First-principles data

According to r2SCAN+rVV10, the etch step (*Si)3Si• + IF5(g) → (*Si)3SiF + IF4(g) (the dangling bond taking F from IF5) on Si(111) whose top-layer Si atoms each carry one F (surface unit cell of 1.15 nm²) (remark: this method missed its lab check on barriers; semilocal DFT tends to lower or remove radicals' barriers) has a barrier height measured from the adsorbed state of 0.14 eV, a TS energy relative to separated reactants of -0.25 eV, a transition-state energy relative to the adsorbed products of 1.50 eV and a maximum energy climb along the path through desorption, from any state to a later one of 0.14 eV. At the rev-vdW-DF2//r2SCAN+rVV10 level, the reaction O-H* + MoCl5 → O-MoCl4* + HCl on α-cristobalite SiO2(101) with 4.9 single silanols per nm² (1.63 nm² cell) (remark: r2SCAN+rVV10 missed its lab check on barriers; a higher saddle may lie on the way; includes a surface proton's move) shows a barrier height measured from the adsorbed state of 0.04 eV.